{"formula": "amorphous indium gallium zinc oxide with an atomic ratio of In:Ga:Zn = 1:1:2", "case": "O atom (bonded to 1 In, 1 Ga and 1 Zn; to 1 In, 1 Ga and 2 Zn without the defect; 1.61 Å from the defect) at interstitial H (charge +1; as a hydroxyl; nearest metals Zn at 2.3 Å, Ga at 2.4 Å, Ga at 2.7 Å, Zn at 2.9 Å and Zn at 3.1 Å)", "xc": "LAK on r2SCAN geometries", "remark": "such values missed their lab check; a learned potential made the glass; includes a lasting rearrangement of the glass", "¹⁷O quadrupolar coupling constant C_Q [MHz]": -3.80}
{"formula": "amorphous indium gallium zinc oxide with an atomic ratio of In:Ga:Zn = 1:3:6", "case": "O atom (bonded to 1 In, 1 Ga and 2 Zn; 2.48 Å from the defect) at interstitial H (charge -1; as H on metal; nearest metals Ga at 1.6 Å, Zn at 1.9 Å, Ga at 2.5 Å, Zn at 3.2 Å and Zn at 3.5 Å)", "xc": "LAK on r2SCAN geometries", "remark": "such values missed their lab check; a learned potential made the glass; usually not the lowest form at this charge", "¹⁷O quadrupolar coupling constant C_Q [MHz]": 3.33}
{"formula": "amorphous InGaZnO4 of low density (5.53 g/cm³)", "case": "O atom (bonded to 3 In; 3.74 Å from the defect) at interstitial H (charge -1; as a hydroxyl; nearest metals Zn at 2.3 Å, In at 2.5 Å, In at 2.6 Å, In at 3.0 Å and Ga at 3.5 Å)", "xc": "r2SCAN", "remark": "such values missed their lab check; a learned potential made the glass; metals trap two of the electrons, and in HSE06 such forms are almost never as stable as charge +1; includes a lasting rearrangement of the glass", "¹⁷O quadrupolar coupling constant C_Q [MHz]": 4.60, "quadrupolar asymmetry": 0.31}
{"formula": "amorphous indium gallium zinc oxide with an atomic ratio of In:Ga:Zn = 1:4:1", "case": "O atom (bonded to 2 In and 1 Zn; to 2 In and 1 Ga without the defect; 1.68 Å from the defect) at interstitial H (charge -1; as a hydroxyl; nearest metals Ga at 2.6 Å, In at 2.7 Å, In at 2.8 Å, In at 2.9 Å and Zn at 2.9 Å)", "xc": "LAK on r2SCAN geometries", "remark": "such values missed their lab check; a learned potential made the glass; metals trap two of the electrons, and in HSE06 such forms are almost never as stable as charge +1; includes a lasting rearrangement of the glass", "¹⁷O quadrupolar coupling constant C_Q [MHz]": 2.95}
{"formula": "amorphous indium gallium zinc oxide with an atomic ratio of In:Ga:Zn = 2:1:1", "case": "O atom (bonded to 3 In and 1 Zn; 3.32 Å from the defect) at an O vacancy holding one H (charge +1; as H on metal; the missing O was bonded to 1 Ga and 2 Zn; nearest metals Ga at 1.9 Å, Zn at 2.0 Å, Zn at 2.8 Å, Zn at 3.0 Å and Zn at 3.3 Å)", "xc": "HSE06 on r2SCAN geometries", "remark": "such values missed their lab check; a learned potential made the glass", "¹⁷O quadrupolar coupling constant C_Q [MHz]": 4.49}
{"formula": "amorphous In-Ga-Zn oxide (In:Ga:Zn = 3:1:1)", "case": "O atom (bonded to 3 In and 1 Zn; 3.89 Å from the defect) at interstitial H (charge -1; as H on metal; nearest metals In at 1.8 Å, In at 2.2 Å, Ga at 2.6 Å, In at 2.8 Å and In at 3.4 Å)", "xc": "LAK on r2SCAN geometries", "remark": "such values missed their lab check; a learned potential made the glass; usually not the lowest form at this charge; includes a lasting rearrangement of the glass", "¹⁷O quadrupolar coupling constant C_Q [MHz]": 3.35}
{"formula": "In₂O₃ in the amorphous phase", "case": "O atom (bonded to 4 In; 3.03 Å from the defect) at an O vacancy (charge 0; the missing O was bonded to 3 In; nearest metals In at 1.5 Å, In at 1.8 Å, In at 3.0 Å, In at 3.6 Å and In at 3.7 Å)", "xc": "r2SCAN", "remark": "such values missed their lab check; a learned potential made the glass", "¹⁷O quadrupolar coupling constant C_Q [MHz]": 1.94, "quadrupolar asymmetry": 0.59}
{"formula": "a-InZnO (In:Zn = 1:5)", "case": "O atom (bonded to 1 In and 3 Zn; 3.68 Å from the defect) at an O vacancy (charge +2; the missing O was bonded to 4 Zn; nearest metals Zn at 1.7 Å, Zn at 2.1 Å, Zn at 2.9 Å, Zn at 2.9 Å and Zn at 3.0 Å)", "xc": "LAK on r2SCAN geometries", "remark": "such values missed their lab check; a learned potential made the glass", "¹⁷O quadrupolar coupling constant C_Q [MHz]": 4.12}
{"formula": "amorphous In-Ga-Zn oxide (In:Ga:Zn = 10:1:1)", "case": "O atom (bonded to 3 In and 1 Ga; to 2 In and 1 Ga without the defect; 3.50 Å from the defect) at an O vacancy holding two H (charge 0; as two H on metals; the missing O was bonded to 2 In, 1 Ga and 1 Zn; nearest metals Ga at 2.2 Å, Zn at 2.2 Å, In at 2.2 Å, In at 2.3 Å and In at 3.6 Å)", "xc": "r2SCAN", "remark": "such values missed their lab check; a learned potential made the glass", "¹⁷O quadrupolar coupling constant C_Q [MHz]": 3.33, "quadrupolar asymmetry": 0.66}
{"formula": "amorphous indium gallium zinc oxide with an atomic ratio of In:Ga:Zn = 4:2:3", "case": "O atom (bonded to 2 In and 1 Ga at 1.84 to 2.23 Å), quenched structure 2, no defects", "xc": "r2SCAN with semicore states", "remark": "such values missed their lab check; a learned potential made the glass; the sign means little, as η is near 1", "¹⁷O quadrupolar coupling constant C_Q [MHz]": 4.60}
{"formula": "amorphous Ga-Zn oxide (Ga:Zn = 1:5)", "case": "O atom (bonded to 2 Ga and 1 Zn; 3.29 Å from the defect) at interstitial H (charge -1; as H on metal; nearest metals Zn at 1.7 Å, Zn at 2.0 Å, Zn at 2.2 Å, Zn at 3.0 Å and Ga at 3.2 Å)", "xc": "LAK on r2SCAN geometries", "remark": "such values missed their lab check; a learned potential made the glass; usually not the lowest form at this charge", "¹⁷O quadrupolar coupling constant C_Q [MHz]": 4.76}
{"formula": "amorphous In-Ga-Zn oxide (In:Ga:Zn = 2:1:2)", "case": "O atom (bonded to 2 In, 1 Ga and 1 Zn; 2.38 Å from the defect) at an O vacancy holding one H (charge +1; as H on metal; the missing O was bonded to 1 In, 1 Ga and 1 Zn; nearest metals Ga at 1.6 Å, Zn at 2.0 Å, In at 2.4 Å, Zn at 3.5 Å and Zn at 3.7 Å)", "xc": "r2SCAN", "remark": "such values missed their lab check; a learned potential made the glass", "¹⁷O quadrupolar coupling constant C_Q [MHz]": 2.53, "quadrupolar asymmetry": 0.47}
{"formula": "a-InGaO (In:Ga = 1:5)", "case": "O atom (bonded to 2 In and 1 Ga at 1.85 to 2.24 Å), quenched structure 2, no defects", "xc": "r2SCAN with semicore states", "remark": "such values missed their lab check; a learned potential made the glass", "¹⁷O quadrupolar coupling constant C_Q [MHz]": 4.77}
{"formula": "Ga₂O₃ in the amorphous phase", "case": "O atom (bonded to 3 Ga; 2.85 Å from the defect) at an O vacancy holding two H (charge 0; as two H on metals; the missing O was bonded to 3 Ga; nearest metals Ga at 1.6 Å, Ga at 1.8 Å, Ga at 2.7 Å, Ga at 2.8 Å and Ga at 3.4 Å)", "xc": "LAK on r2SCAN geometries", "remark": "such values missed their lab check; a learned potential made the glass", "¹⁷O quadrupolar coupling constant C_Q [MHz]": 5.93}
{"formula": "a-InGaO (In:Ga = 3:1)", "case": "O atom (bonded to 3 In; 2.87 Å from the defect) at interstitial H (charge +1; as a hydroxyl; nearest metals In at 2.5 Å, In at 2.7 Å, In at 2.7 Å, In at 2.9 Å and In at 3.0 Å)", "xc": "HSE06 on r2SCAN geometries", "remark": "such values missed their lab check; a learned potential made the glass; includes a lasting rearrangement of the glass", "¹⁷O quadrupolar coupling constant C_Q [MHz]": 5.90}
{"formula": "a-GaZnO (Ga:Zn = 5:1)", "case": "O atom (bonded to 3 Ga; 3.43 Å from the defect) at interstitial H (charge -1; as a hydroxyl; nearest metals Ga at 2.3 Å, Zn at 2.8 Å, Ga at 3.0 Å, Ga at 3.1 Å and Ga at 3.1 Å)", "xc": "HSE06 on r2SCAN geometries", "remark": "such values missed their lab check; a learned potential made the glass; metals trap two of the electrons, and in HSE06 such forms are almost never as stable as charge +1; the sign means little, as η is near 1", "¹⁷O quadrupolar coupling constant C_Q [MHz]": 4.34}